rev-vdW-DF2 on r2SCAN+rVV10 geometries gives the reaction Al-O + NH3 → Al-NH2 + H-O of one molecule with one Al-O bond in amorphous LaAlO$_3$ network (at one 1.78 Å bond picked for a low transition state and for a low product, with the attacked Al bonded to 4 O, and the leaving O to 3 Al and 1 La at angles of 91°, 92° and 175° to the bond) (remark: not checked against measurements; a learned potential made the glass; the search is unsure in glasses with a metal) a pre-reactive complex energy relative to the separated reactants (free molecule and empty glass) of -0.72 eV.
PBE0-D3(BJ) on r2SCAN+rVV10 geometries predicts that the reaction Si-O + NH3 → Si-NH2 + H-O of one molecule with one Si-O bond in densified a-SiO$_2$ (for one 1.63 Å Si–O bond selected for low product energy, attacked Si coordinated by 4 O, leaving O by 2 Si, Si–O–Si angle 138°) (remark: not checked against measurements; the glass is a bond-switching model; other bonds change too) has a pre-reactive complex energy relative to the separated reactants (free molecule and empty glass) of 0.26 eV.
rev-vdW-DF2 on r2SCAN+rVV10 geometries predicts that the reaction Sn-O + H2 → Sn-H + H-O of one molecule with one Sn-O bond in amorphous SnO2 (at one 2.03 Å bond picked as typical, with the attacked Sn bonded to 6 O, and the leaving O to 3 Sn at angles of 107° and 127° to the bond) (remark: not checked against measurements; a learned potential made the glass; the search is unsure in glasses with a metal) has a pre-reactive complex energy relative to the separated reactants (free molecule and empty glass) of 0.50 eV.
r2SCAN on r2SCAN+rVV10 geometries predicts that the reaction P=O + HCl → P(Cl)-OH of one molecule with one P=O bond in B/P co-doped amorphous silica (3 B and 2 P per 14 Si, Si$_{28}$B$_6$P$_4$O$_{75}$ supercell) (one typical site, bond length 1.45 Å, first shell of attacked P: O at 1.45, 1.56, 1.56, 1.58 Å, first shell of double-bonded O: 1 P) (remark: not checked against measurements; the glass is a bond-switching model; includes a lasting rearrangement of the glass) has a pre-reactive complex energy relative to the separated reactants (free molecule and empty glass) of -0.19 eV.
PBE0-D3(BJ) on r2SCAN+rVV10 geometries predicts that the reaction Si-Si + H2S → Si-SH + H-Si of one molecule with one Si-Si bond in amorphous hydrogenated silicon carbide (a-SiC:H) containing 42 at.% hydrogen (Si$_{40}$C$_{44}$H$_{60}$ model) (reaction at one typical bond 2.47 Å long, with 3 C and 1 Si around the attacked silicon and 3 C and 1 Si around the outgoing one, whose remaining bonds lie 101°, 110° and 119° from the reacting bond) (remark: not checked against measurements; the glass is a bond-switching model) has a pre-reactive complex energy relative to the separated reactants (free molecule and empty glass) of 1.77 eV.
r2SCAN+rVV10 gives the reaction Si-C + CH3OH → Si-OCH3 + H-C of one molecule with one Si-C bond in amorphous SiBCN network in which 8% of the atoms are hydrogen (simulation cell Si$_{28}$B$_{24}$N$_{54}$C$_8$H$_{10}$) (single typical site: bond length 1.81 Å, Si under attack with 2 N and 2 C neighbors, departing C with 2 B and 2 Si neighbors and angles to the bond of 81°, 104° and 132°) (remark: not checked against measurements; the glass is a bond-switching model; this glass's gap and easiest reactions may be those of defects) a pre-reactive complex energy relative to the separated reactants (free molecule and empty glass) of -0.85 eV.
rev-vdW-DF2 on r2SCAN+rVV10 geometries gives the reaction Se-Se + HCl → Se-Cl + H-Se of one molecule with one Se-Se bond in amorphous GeSe$_2$ network (single bond picked as typical, 2.35 Å, attacked Se with Se/Ge neighbour counts 1/1, leaving Se with Se/Ge counts 1/1, angle 96° to the bond) (remark: not checked against measurements; a learned potential made the glass) a pre-reactive complex energy relative to the separated reactants (free molecule and empty glass) of -0.25 eV.
r2SCAN+rVV10 gives the reaction Ge-Ge + CH3OH → Ge-OCH3 + H-Ge of one molecule with one Ge-Ge bond in amorphous GeSe network (one 2.55 Å bond screened for low saddle-point energy, nearest neighbours 1 Se plus 3 Ge for the attacked Ge and 3 Se plus 1 Ge for the leaving Ge, whose remaining bonds lie 110°, 110° and 127° from this one) (remark: not checked against measurements; a learned potential made the glass; other bonds change too) a pre-reactive complex energy relative to the separated reactants (free molecule and empty glass) of 0.57 eV.
r2SCAN on r2SCAN+rVV10 geometries gives the reaction Ge-O + CH3OH → Ge-OCH3 + H-O of one molecule with one Ge-O bond in amorphous GeO2 (at one 1.74 Å bond picked as typical, with the attacked Ge bonded to 4 O, and the leaving O to 2 Ge at an angle of 126° to the bond) (remark: not checked against measurements; a learned potential made the glass; other bonds change too) a pre-reactive complex energy relative to the separated reactants (free molecule and empty glass) of -0.21 eV.
r2SCAN on r2SCAN+rVV10 geometries gives the reaction Ge-S + H2S → Ge-SH + H-S of one molecule with one Ge-S bond in amorphous GeS$_2$ network (one bond chosen as representative, 2.21 Å long, coordination 4 S at the attacked Ge and 2 Ge at the leaving S, angle at that S 98°) (remark: not checked against measurements; a learned potential made the glass) a pre-reactive complex energy relative to the separated reactants (free molecule and empty glass) of 0.65 eV.
r2SCAN on r2SCAN+rVV10 geometries predicts that the reaction Zn-O + NH3 → Zn-NH2 + H-O of one molecule with one Zn-O bond in amorphous ZnSnO$_3$ network (for a representative 1.91 Å bond between the Zn under attack (bound to 4 O) and the leaving-group O (bound to 2 Zn and 1 Sn, at 103° and 117° to the bond)) (remark: not checked against measurements; a learned potential made the glass; other bonds change too; the search is unsure in glasses with a metal; includes a lasting rearrangement of the glass) has a pre-reactive complex energy relative to the separated reactants (free molecule and empty glass) of 1.77 eV.
r2SCAN+rVV10 predicts that the reaction In-O + H2 → In-H + H-O of one molecule with one In-O bond in amorphous In$_2$O$_3$ network (one typical site: 2.11 Å bond, attacked In with 5 O neighbors, leaving O with 4 In neighbors, angles to the bond 99°, 117° and 126°) (remark: not checked against measurements; a learned potential made the glass; other bonds change too; the search is unsure in glasses with a metal) has a pre-reactive complex energy relative to the separated reactants (free molecule and empty glass) of 1.36 eV.
r2SCAN on r2SCAN+rVV10 geometries predicts that the reaction Y-O + NH3 → Y-NH2 + H-O of one molecule with one Y-O bond in amorphous Y2Si2O7 (at one 2.39 Å bond picked for a low transition state, with the attacked Y bonded to 8 O, and the leaving O to 1 Si and 2 Y at angles of 92° and 112° to the bond) (remark: not checked against measurements; a learned potential made the glass; other bonds change too; the search is unsure in glasses with a metal) has a pre-reactive complex energy relative to the separated reactants (free molecule and empty glass) of -0.05 eV.
r2SCAN on r2SCAN+rVV10 geometries predicts that the reaction Y-O + H2 → Y-H + H-O of one molecule with one Y-O bond in amorphous Y$_2$O$_3$ network (breaking one 2.32 Å bond, chosen for its low saddle-point energy, between an attacked Y with 6 O ligands and a leaving O linking 3 Y at 96° and 131° to the bond) (remark: not checked against measurements; a learned potential made the glass; other bonds change too; the search is unsure in glasses with a metal) has a pre-reactive complex energy relative to the separated reactants (free molecule and empty glass) of 0.28 eV.
PBE0-D3(BJ) on r2SCAN+rVV10 geometries predicts that the reaction La-O + H2 → La-H + H-O of one molecule with one La-O bond in amorphous La2Si2O7 (at one 2.64 Å bond picked as typical, with the attacked La bonded to 8 O, and the leaving O to 1 Si and 3 La at angles of 94°, 98° and 113° to the bond) (remark: not checked against measurements; a learned potential made the glass; the search is unsure in glasses with a metal) has a pre-reactive complex energy relative to the separated reactants (free molecule and empty glass) of 0.00 eV.